First-principles data

| Crystal | Space group | Case | Method | Remark | Result |
|---|---|---|---|---|---|
| MoI3 on the (110) surface of molybdenum | - | - | detailed balance with unit sticking on optB88-vdW//rev-vdW-DF2 | the same calculation in rev-vdW-DF2 missed its lab check on binding energies; a bond is so stretched that an adsorbate may be little more than its pieces; some starts fell apart, so it may be short-lived | log10(kd/s⁻¹) for desorption at 200 °C -54.5; log10(kd/s⁻¹) for desorption at 300 °C -41.8; log10(kd/s⁻¹) for desorption at 400 °C -32.9 |
| HfO2(001) (monoclinic, clean surface) | - | Cl atom (bonded to 2 Hf of the surface) of reacted TiCl4 (split into Cl3Ti (on Hf and O) and Cl (on Hf)), surface concentration Γ = 0.95 nm⁻² | r2SCAN ΔSCF on r2SCAN+rVV10 geometries | its lab check passed, but had no case like this; the surface is metastable, as it has a lower form; other products may be lower | chlorine 2p3/2 ionisation energy referred to the adsorbate-free surface's vacuum level after calibration against a single measured line 203.71 eV |
| melt-quenched amorphous InGaZnO4 (quench rate 270 K/ps) | - | Zn atom (bonded to 5 O; to 4 O without the defect; 3.70 Å from the defect) at an O vacancy (charge +2; the missing O was bonded to 1 In and 2 Ga; nearest metals Ga at 1.6 Å, Ga at 2.1 Å, In at 2.3 Å, In at 3.3 Å and Zn at 3.6 Å) | LAK on r2SCAN geometries | such values missed their lab check; a learned potential made the glass; includes a lasting rearrangement of the glass | ⁶⁷Zn NMR quadrupolar coupling parameter C_Q 26.5 MHz |
| quartz (SiO2) | No. 154 | silicon-site boron complexed with oxygen-site nitrogen (BSi–NO), charge -1, spin 1/2, about C1 symmetry, nucleus: Si with 4 O at 1.58 to 1.63 Å, 3.71 Å from the atom with the most spin | HSE06 | the isotropic part lacks core polarization | ²⁹Si A-tensor principal component of least magnitude -1.77 MHz; ²⁹Si principal hyperfine coupling constant (intermediate in magnitude) -2.17 MHz; ²⁹Si principal hyperfine coupling constant of largest magnitude -3.58 MHz |